Computed values

DFT (PBEsol) gives natroxalate (NaCO2) (ε_[010] = +1%, uniaxial) a calculated smallest direct gap of 3.348 eV.

DFT (PBEsol) predicts that Rb3Ca2Cl7 [I4/mmm] has a mean electron effective mass of 0.43 m_e.

rev-vdW-DF2 gives TaW2MoS8 [Pmm2] a volume of 18.2 Å³/atom.

MACE-MPA-0 (machine-learned potential) predicts that hcp titanium (-1% equibiaxial strain in (0001)) has an energy relative to the unstrained cell of 2.817 meV/atom and a mean in-plane stress, positive in tension of -2.627 GPa.

r2SCAN meta-GGA gives AgCrGe2O6 [C2/c] a net magnetic moment of 0.30 μB/atom.

DFT (PBE) gives a two-dimensional crystal of ordered Hf0.75Zr0.25Se2 (+6% uniaxial strain along the shortest lattice vector, other dimensions fixed) a mean distance to the nearest neighbour of 2.685 Å, a height between the outermost atoms of 3.053 Å, a shortest distance from Se to its first shell of neighbours of 2.680 Å and a longest distance from Se to its first shell of neighbours of 2.746 Å.

DFT (PBE) gives ordered Ta0.5Nb0.5P [C2] (biaxially strained by +1% in the (010) plane, cell otherwise fixed) an energy relative to the unstrained cell of 4.609 meV/atom and a mean in-plane stress, positive in tension of 4.770 GPa.

PET-OMAD-S (machine-learned potential) predicts that ordered AlAs0.5Sb0.5 [R3m] (remark: without LO-TO splitting) has a highest zone-center phonon frequency of 349 cm-1.